Computed values

## SrFeCO2 (No. 123), +1.5% strain along the [001] axis, no transverse cell relaxation
GGA-PBE results
density of states within about 0.2 eV of the Fermi energy: 0.350 states/eV per atom
spin polarization ratio near the Fermi energy: 0.61 %
maximum spin magnetic moment on a single atom: 2.140 μB
total energy per atom referenced to zero strain: 2.615 meV per atom
longitudinal stress in uniaxial tension (+) or compression (−): 4.737 GPa

## Hf6Co7Ga16 (Fm-3m)
GGA-PBE results
unit-cell edge length a: 12.03 Å

## bromide of Millon's base (Hg2NBr) (No. 160), at 4 gigapascals
PBE+D3(BJ) results
unit-cell edge length a: 3.812 Å
c lattice constant: 21.27 Å
calculated density: 9.214 g/cm3
mean nearest-neighbor separation: 2.315 Å
min. Br–1NN distance: 2.813 Å
maximum distance from Br to its first-shell neighbors: 2.813 Å

## InGaSe2 (No. 23)
GGA-PBE results
remark: doubtful: the gap is so narrow that the bands may be crossed or inverted
calculated direct gap E_g,dir: 0.141 eV

## Sn2Ge2Se3Te3 (No. 8)
PET-OMat-S (machine-learned potential) results
G_Hill: 7.41 GPa
isotropic Young's modulus in the Voigt–Reuss–Hill (VRH) scheme: 20.34 GPa

## Al2SeS (Pmn21)
GGA-PBE results
remark: doubtful
mean atomic volume: 25.6 Å³ per atom

## Mn3Ir (No. 194), (10-10) in-plane biaxial strain of +2.4%
PW91 results
mean atomic volume: 12.0 Å³ per atom

## manganese dichloride (MnCl2) (No. 12), (001) in-plane biaxial strain of -1%
HSE results
calculated bandgap: 4.79 eV